## Sc2Pd4Au3 in C2/m
r2SCAN meta-GGA results
reflectivity for light of wavelength 450 nm: 51 %
reflectivity for light of wavelength 550 nm: 51 %
reflectivity for light of wavelength 633 nm: 49 %
reflectivity for light of wavelength 650 nm: 49 %

## La2Pd4Sn3Bi in P-4m2
r2SCAN meta-GGA results
reflectivity for light of wavelength 450 nm: 36 %
reflectivity for light of wavelength 550 nm: 51 %
reflectivity for light of wavelength 633 nm: 55 %
reflectivity for light of wavelength 650 nm: 55 %

## Sc4Ru2PtIn in R-3m
r2SCAN meta-GGA results
reflectivity for light of wavelength 450 nm: 40 %
reflectivity for light of wavelength 550 nm: 43 %
reflectivity for light of wavelength 633 nm: 45 %
reflectivity for light of wavelength 650 nm: 47 %

## hexagonal Mg2Ni in P6222
r2SCAN meta-GGA results
reflectivity for light of wavelength 450 nm: 67 %
reflectivity for light of wavelength 550 nm: 56 %
reflectivity for light of wavelength 633 nm: 54 %
reflectivity for light of wavelength 650 nm: 55 %

## VMnSi4 in C2/m
r2SCAN meta-GGA results
reflectivity for light of wavelength 450 nm: 47 %
reflectivity for light of wavelength 550 nm: 46 %
reflectivity for light of wavelength 633 nm: 44 %
reflectivity for light of wavelength 650 nm: 43 %

## Ba3Zn2Ga9 in Immm
r2SCAN meta-GGA results
reflectivity for light of wavelength 450 nm: 62 %
reflectivity for light of wavelength 550 nm: 62 %
reflectivity for light of wavelength 633 nm: 63 %
reflectivity for light of wavelength 650 nm: 63 %

## YScInAl in F-43m
r2SCAN meta-GGA results
reflectivity for light of wavelength 450 nm: 57 %
reflectivity for light of wavelength 550 nm: 59 %
reflectivity for light of wavelength 633 nm: 58 %
reflectivity for light of wavelength 650 nm: 59 %

## Rh5IrPt2 in I4/mmm
r2SCAN meta-GGA results
reflectivity for light of wavelength 450 nm: 76 %
reflectivity for light of wavelength 550 nm: 80 %
reflectivity for light of wavelength 633 nm: 81 %
reflectivity for light of wavelength 650 nm: 81 %

## MgPt6In in P4/mmm
r2SCAN meta-GGA results
reflectivity for light of wavelength 450 nm: 63 %
reflectivity for light of wavelength 550 nm: 69 %
reflectivity for light of wavelength 633 nm: 59 %
reflectivity for light of wavelength 650 nm: 58 %

## RhPdB in C2/m
r2SCAN meta-GGA results
reflectivity for light of wavelength 450 nm: 49 %
reflectivity for light of wavelength 550 nm: 57 %
reflectivity for light of wavelength 633 nm: 61 %
reflectivity for light of wavelength 650 nm: 61 %

## SrMgAg4Al2 in R-3m
r2SCAN meta-GGA results
reflectivity for light of wavelength 450 nm: 53 %
reflectivity for light of wavelength 550 nm: 65 %
reflectivity for light of wavelength 633 nm: 80 %
reflectivity for light of wavelength 650 nm: 80 %

## TaNb6Sn in Pm-3
r2SCAN meta-GGA results
reflectivity for light of wavelength 450 nm: 58 %
reflectivity for light of wavelength 550 nm: 60 %
reflectivity for light of wavelength 633 nm: 61 %
reflectivity for light of wavelength 650 nm: 61 %

## InNb4S8 in P6_3/mmc
r2SCAN meta-GGA results
reflectivity for light of wavelength 450 nm: 37 %
reflectivity for light of wavelength 550 nm: 34 %
reflectivity for light of wavelength 633 nm: 33 %
reflectivity for light of wavelength 650 nm: 33 %

## Th6Si2PTe3 in C2/m
r2SCAN+rVV10 results
reflectivity for light of wavelength 450 nm: 33 %
reflectivity for light of wavelength 550 nm: 29 %
reflectivity for light of wavelength 633 nm: 27 %
reflectivity for light of wavelength 650 nm: 27 %

## Ga in Cmce
r2SCAN meta-GGA results
reflectivity for light of wavelength 450 nm: 78 %
reflectivity for light of wavelength 550 nm: 65 %
reflectivity for light of wavelength 633 nm: 64 %
reflectivity for light of wavelength 650 nm: 64 %

## Hf6IrTe2 in P-62m
r2SCAN meta-GGA results
reflectivity for light of wavelength 450 nm: 51 %
reflectivity for light of wavelength 550 nm: 52 %
reflectivity for light of wavelength 633 nm: 57 %
reflectivity for light of wavelength 650 nm: 58 %

## Ti5P2 in C2/c
r2SCAN meta-GGA results
reflectivity for light of wavelength 450 nm: 53 %
reflectivity for light of wavelength 550 nm: 56 %
reflectivity for light of wavelength 633 nm: 57 %
reflectivity for light of wavelength 650 nm: 57 %

## ScCoIrSi2 in I-4m2
r2SCAN meta-GGA results
reflectivity for light of wavelength 450 nm: 47 %
reflectivity for light of wavelength 550 nm: 40 %
reflectivity for light of wavelength 633 nm: 55 %
reflectivity for light of wavelength 650 nm: 56 %

## La3Ni2Ge3 in Cmcm
r2SCAN meta-GGA results
reflectivity for light of wavelength 450 nm: 44 %
reflectivity for light of wavelength 550 nm: 45 %
reflectivity for light of wavelength 633 nm: 44 %
reflectivity for light of wavelength 650 nm: 45 %

## Sr3In2Ge4 in C2/m
r2SCAN meta-GGA results
reflectivity for light of wavelength 450 nm: 52 %
reflectivity for light of wavelength 550 nm: 50 %
reflectivity for light of wavelength 633 nm: 50 %
reflectivity for light of wavelength 650 nm: 49 %

## Nb6RhIr in Pm-3
r2SCAN meta-GGA results
reflectivity for light of wavelength 450 nm: 64 %
reflectivity for light of wavelength 550 nm: 67 %
reflectivity for light of wavelength 633 nm: 65 %
reflectivity for light of wavelength 650 nm: 66 %

## Ti2AlSb3 in P-4m2
r2SCAN meta-GGA results
reflectivity for light of wavelength 450 nm: 52 %
reflectivity for light of wavelength 550 nm: 49 %
reflectivity for light of wavelength 633 nm: 51 %
reflectivity for light of wavelength 650 nm: 52 %

## Sc3RuPd2Ge3 in Amm2
r2SCAN meta-GGA results
reflectivity for light of wavelength 450 nm: 46 %
reflectivity for light of wavelength 550 nm: 46 %
reflectivity for light of wavelength 633 nm: 50 %
reflectivity for light of wavelength 650 nm: 50 %

## Sc4AgZn3 in R-3m
r2SCAN meta-GGA results
reflectivity for light of wavelength 450 nm: 45 %
reflectivity for light of wavelength 550 nm: 45 %
reflectivity for light of wavelength 633 nm: 47 %
reflectivity for light of wavelength 650 nm: 47 %